Calculated properties

[ωB97M-V/SMD//B3LYP-D4 with 12 explicit outer waters] complexation equilibrium [Zn(H2O)6]²⁺(aq) + C6H6NO6³⁻(aq) ⇌ [Zn(C6H6NO6)(H2O)2]⁻(aq) + 4 H2O, ligand, in any protonation state: nitrilotriacetate (remark: this method missed its lab check; the method's mean absolute error on like measurements is 2.5 log units): log₁₀ K_bind (25 °C) = 16.4, standard reaction Gibbs energy at 25 °C = -93.6 kJ mol⁻¹
[r²SCAN + transition-state theory] H_i in a-In-La-O (In:La = 5:1), mean over sites (remark: a learned potential made the glass; not checked against measurements): log10(rate/s⁻¹) at T = 100 °C, metal-bound H hopping to another metal by the lowest-barrier path, charge -1 = 5.3, log10(rate/s⁻¹) at T = 250 °C, metal-bound H hopping to another metal by the lowest-barrier path, charge -1 = 7.5, log10(rate/s⁻¹) at T = 400 °C, metal-bound H hopping to another metal by the lowest-barrier path, charge -1 = 8.7
[r²SCAN on r²SCAN+rVV10 geometries] hydroxylated α-Al2O3 (0001) facet with bridge-bonded OH at a surface concentration of 15.3/nm², O atom (in C4H13AlNO; bonded to H and Al; accepting an H bond from O) of the adsorbed product of the step O-AlH2(NEtMe2)* + H2O → O-AlH(OH)(NEtMe2)* + H2 (earlier: AlH3(NEtMe2) binds at O-H and loses H as H2), coverage 0.73 per nm² (remark: the product may have lower forms): O Bader charge (ground state) = -1.42 e, Bader charge of O with the core hole (hole charge included) = -0.83 e, adsorbate Bader electron gain in the core-hole state (overstates charge transfer) = 0.13
[r²SCAN+rVV10 + transition-state theory with a kT/h prefactor] Si dangling bond back-bonded to three O atoms near the SiO2/Si(001) interface, 3.1 Å into the amorphous SiO2 from interface 1, total charge 0, reaction: Si• + NH3 → Si-NH2 + H (remark: one path at one site in one model; the bonds that change differ from those named; the products have a lower arrangement; not checked against measurements): log10 of the backward rate constant in s⁻¹, including ZPE correction, at 125 °C = 10.1, log10 of the backward rate constant in s⁻¹, including ZPE correction, at 400 °C = 11.5
[r²SCAN molecular dynamics] Mo(110) without adsorbates, one impact of a neutral 25 eV Kr atom, incident along the normal, on a line that passes 0.87 Å from Mo at the top and 0.84 Å from Mo 2.1 Å below the top, slab at 0 K, depths below the host's highest atom, negative above it (remark: one trajectory, not a mean): lattice kinetic energy of the slab at time 249.3 fs = 8.36 eV, lattice kinetic energy of the slab at time 375.3 fs = 4.72 eV
[HSE06//r²SCAN+rVV10] single Pt atom adsorbed on Si(111) with a monolayer of F (one atop each top-layer Si atom) (remark: the same calculation in r2SCAN+rVV10 missed its lab check on barriers; the adatom is metastable, as it's lower once it enters or rearranges the surface; it lies within the top layers, so is no ordinary adatom; the saddle lies beneath the surface; an idealized termination): ΔE_hop, easy direction = 0.536 eV
[HSE06 ΔSCF] SiO2/4H-SiC(11-20), Si atom (bonded to 3 C at 1.89 to 1.95 Å and 1 Si at 2.46 Å; 1.8 Å from the defect's centre; 6.7 Å into the 4H-SiC from the interface) at a C vacancy (charge -2; 6.9 Å into the 4H-SiC from the interface) in a stack (remark: atoms' shifts narrowly missed their lab check; one small model of the interface; the frozen core made Si's shifts 12% too large in test molecules): E_B(Si 2p) − ⟨E_B⟩(Si 2p inside defect-free 4H-SiC) = -1.80 eV
[CCSD(T) with measured sublimation enthalpies] WCl6(g) + 2 NH3(g) → W(s) + N2(g) + 6 HCl(g): reaction enthalpy ΔH at T = 298 K = 0.81 eV